Al2 N4 Sc1 Y1 in I4̄m2 / RPBE / theoretical band-gap energy: 1.01 eV
Cd1 O6 Pb1 S1 Te1 in Pm / DFT (PBEsol) / hole effective mass (harmonic mean over directions): 1.241 mₑ
Pb2STe in R-3m, neutral S-on-Te antisite, 28-atom cell, from the pure elements / r2SCAN meta-GGA / formation energy E_f: -0.20 eV
ordered In₀.₅Ga₀.₅AlO₃ in R32 / SevenNet-0 (machine-learned potential) / volume: 10.2 A^3/atom
ordered GeSb₂Se₀.₅Te₃.₅ in Cm, 2D sheet, 1L / rVV10 / energy of cleavage: 0.45 J/m^2
VCoSi in F-43m / DFT (PBEsol) / hole effective mass (harmonic mean over directions): 0.691 mₑ
Al1 As1 P1 Tl1 in P3m1, (112̄0)-oriented surface, 6.2 Å thick / DFT (PBEsol) / specific surface energy: 0.51 J/m^2
Ga1 In2 Se3 in Cm / PBE+D3(BJ) / ΔH_f: -0.50 eV atom⁻¹